Computed values

## amorphous Si3N4, surface groups: 4.3 NH2/nm² + 4.3 NH/nm², reaction N-H* + SiMe3(NEt2) → N-SiMe3* + HNEt2 (SiMe3(NEt2) = (diethylamino)trimethylsilane), 1.16 nm² surface unit cell, gas-phase pressure of 10 Pa
transition-state theory on rev-vdW-DF2//r2SCAN+rVV10 results
remark: this method missed its lab check on sticking probabilities; its edge-sharing tetrahedra may be unusually reactive; one patch of a glass that a learned potential made; the slab has a lower form
Arrhenius activation energy referenced to the adsorbed state at 250 °C: 1.44 eV
log k (base 10, k in s⁻¹) for the surface reaction from the adsorbed state at 250 °C: -3.2
common logarithm of the rate coefficient for the reverse process (per second) at 250 °C: -4.4
log10 of the fraction of impinging molecules that react at 250 °C: -15.5

## InGaZnO4 (amorphous, quench rate = 3 K/ps), O atom (bonded to 2 In and 1 Ga; to 3 In and 1 Ga without the defect; 3.06 Å from the defect) at interstitial H (charge +1; as a hydroxyl; nearest metals Ga at 2.4 Å, In at 2.6 Å, Zn at 2.7 Å, Zn at 2.7 Å and Ga at 2.9 Å)
DFT-r2SCAN results
remark: such values missed their lab check; a learned potential made the glass
electric quadrupole coupling constant C_Q of the O-17 nucleus: 5.86 MHz
η (EFG): 0.56

## the gas-phase dissociative ionization e⁻ + IrCp(C2H4) → IrCp⁺ + C2H4 + 2 e⁻
CCSD(T)//ωB97X-D3(BJ) results
remark: not checked against measurements
thermodynamic threshold energy at 0 K: 9.39 eV

## cubic zirconium nitride (space group Fm-3m), F diffusing interstitially, at the highest-energy saddle point for 3D diffusion, F coordinated by 2 Zr and 2 N
DFT-r2SCAN results
F Bader charge: -0.82 e
QTAIM atomic basin volume of F: 8.1 Å3

## a free-standing (111) film of 4 cation layers cut from polar orthorhombic (Pca21) Hf0.5Zr0.5O2, polar axis c, Hf and Zr in alternate planes, bare
r2SCAN+rVV10 results
remark: not checked against measurements
polar displacement ratio u_mid/u_bulk (mid-film component along u_bulk): 74 %
abs. IP polar displacement, cations vs. anions, film center: 0.217 Å
polar shift of the cation sublattice against the anion sublattice at the slab center, toward the positive face: 0.060 Å

## Si(100)-(2×1), with one OH and one H on each dimer, and every OH on the same side of the row, band of the Si-H stretch of SiH bonded to three Si (2 modes per cell) at the reacting site after the step O-H* + MoO2Cl2 → O-MoO2Cl* + HCl, 1.2 nm² cell
r2SCAN+rVV10 results
remark: the product may have lower forms
harmonic wavenumber of the lowest mode in the band: 2169 cm^-1
upper end of the band's harmonic frequency range: 2174 cm^-1

## alpha-alumina, Mn atom occupying an Al lattice site, charge state -1, 5 unpaired electrons, free-carrier scattering neglected, defect concentration 1 × 10²⁰ cm⁻³
r2SCAN + T-matrix and Boltzmann transport results
remark: this method missed its lab check on dopants that give free carriers; the defect's scattering is probably a little low; leaves out scattering by the defect's spin or reorientation
in-plane (⊥ c) lattice thermal conductivity at 300 K: 32.0 W/m-K
lattice thermal conductivity along the c axis at 300 K: 32.6 W/m-K

## gaseous WO(OH)2, name: dihydroxooxotungsten
ωB97M-V without VV10//ωB97X-D3(BJ) results
permanent dipole moment: 1.29 D

## Si3N4 on the polar planes of Al0.25Ga0.75N, interstitial H (charge +1; 1.5 Å into the amorphous Si3N4 from the interface at the metal face (0001) of Al0.25Ga0.75N; nearest its centre are H at 0.0 Å, N at 1.0 Å and Si at 2.3 Å) in a stack
PBEsol on HSE06 geometries results
remark: atoms' shifts narrowly missed their lab check; one small model of the interface
defect-induced Si 2p core-level binding-energy shift without final-state effects, for an individual atom 3.2 Å from the defect centre: 0.45 eV
defect-induced Ga 2p BE shift without final-state effects (mean of 2 atoms 3.3 Å from the defect center): 0.34 eV

## pre-reactive complex for gas-phase ligand exchange between RhCl(CO)2 and SiH3N(CH3)2 to give Rh(N(CH3)2)(CO)2 and SiH3Cl, multiplicity = 1
ωB97M-V//ωB97X-D3(BJ) results
remark: not checked against measurements
relative enthalpy at 298 K (vs. separated reactants): -137.6 kJ/mol

## MgO with a hydroxylated (111) face carrying bridging OH at an areal density of 13.1 nm⁻², C atom (bonded to 3 H and Al; one of 3 alike) of intact adsorbed AlMe3, surface coverage 1.09 nm⁻²
PBEsol ΔSCF on r2SCAN+rVV10 geometries results
remark: not checked against measurements
C 1s photoelectron binding-energy shift ΔEb, taking C bonded to 3 H and Al in gaseous (CH3)3Al as zero: -3.06 eV

## the gas-phase dissociation SnH(OMe) → Sn(OMe) + H
PBE0-D3(BJ)//ωB97X-D3(BJ) results
remark: not checked against measurements
bond dissociation energy (BDE) at 0 K: 2.57 eV

## decomposition of surface-bound CHCCHCHCC to surface-bound CCCHCHCC and hydrogen adatom on Mo(111)
RPBE//rev-vdW-DF2 results
reaction barrier measured from the adsorbed reactant: 0.55 eV

## bare Ru(0001) surface, reaction [C5H9O2]* + HfCp(NMe2)3 → NMe2* + [C5H9O2]Hf(C5H5)(NMe2)2* (HfCp(NMe2)3 = (cyclopentadienyl)tris(dimethylamido)hafnium) at a full inhibitor layer of pivalic acid (bound by tBuCOOH → C5H9O2* + ½ H2; 3.8 per nm²), 1.57 nm² surface unit cell, gas-phase pressure of 10 Pa
transition-state theory on rev-vdW-DF2//r2SCAN+rVV10 results
remark: not checked against measurements; from a constrained structure, not a true saddle; its electronic state is in doubt; with estimated vibrations
log k (base 10, k in s⁻¹) for the surface reaction from the adsorbed state at 250 °C: -34.7

## gas-phase electron-impact dissociative ionization Al(OAc) + e⁻ → OAc⁺ (rearranged) + Al + 2e⁻
PBE0-D3(BJ)//ωB97X-D3(BJ) results
remark: not checked against measurements
thermodynamic threshold energy at 0 K: 12.99 eV

## polar orthorhombic (Pca21) Hf0.5Zr0.5O2 with Gd on 6.25% of the cation sites, Ce on 3.12% of the cation sites and compensating vacancies on 1.56% of the O sites, stress-free, one quasi-random Zr15Hf14Gd2CeO63 cell
DFT-HSE06 results
average clamped static dielectric constant: 23.8
static k value along the long a-axis at fixed strain: 20.4
constant-strain static dielectric constant, b-axis component: 25.0
static k value along the polar c axis at fixed strain: 25.9